Sn4Hg2SeS2Te3 [Pm] by HSE06 → density 6.399 g/cm³, mean distance to the nearest neighbour 2.726 Å, lattice constant a 7.638 Å, lattice constant b 4.390 Å, lattice constant c 11.13 Å, β of the conventional cell 102.8 °
monoclinic SrYAuSe3 [P21/m, monoclinic] by GAM → hole mass (harmonic mean over directions) 0.463 m_e
cubic Y3AlO [Pm-3m, cubic], neutral Al on the Y site (Al_Y), supercell of 40 atoms by LDA → density of states within about 0.4 eV of the Fermi level 0.575 states/eV per atom
Mg3Y2CuAu [Amm2] by r²SCAN → computed band gap 0.00 eV
triclinic Li4TeO5 [P-1, triclinic], Pb-on-Li substitution (Pb_Li) (site 2 of 5), 1 of 16 replaced by r²SCAN (remark: doubtful) → substitution energy 5.49 eV
cubic Cs2CaMnF6 [Fm-3m, cubic], neutral Ca on the Cs site (Ca_Cs), supercell of 30 atoms by PBEsol → net spin moment of the cell 14 μB, largest spin moment on one atom 4.356 μB
orthorhombic SrPd2Sb(1 0 0) surface [Pnma, orthorhombic], 11.6 Å thick film by r²SCAN → mean distance to the nearest neighbour 2.760 Å, distance between the film's outermost nuclei 10.09 Å, shortest distance between two atoms 2.633 Å
Mg2AgInS4 [I-42m], Bi substituting for S, 5% Bi by LDA → net spin moment of the cell 0.997 μB, largest spin moment on one atom 0.476 μB
tetragonal ZrW4O12 [I4/mmm, tetragonal], Ta-on-W substitution (Ta_W), 1 of 8 replaced by rSCAN (remark: doubtful: it includes the strain energy of another functional's geometry) → substitution energy -3.02 eV
hexagonal Mo2Ir3Co3 [P-6m2, hexagonal], Cu-on-Co substitution (Cu_Co), 1 of 9 replaced by r²SCAN+rVV10 → density of states within about 0.4 eV of the Fermi level 0.580 states/eV per atom, spin polarisation near the Fermi level -5.72 %, net spin moment of the cell 10.6 μB, largest spin moment on one atom 1.632 μB
triclinic In3Ga3P2SbAs3 [P1, triclinic] by r²SCAN → mean electron mass 0.04 electron masses
orthorhombic LuSn2(0 0 1) surface [Cmcm, orthorhombic], 4.3 Å thick film by r²SCAN+SOC → work function 3.73 eV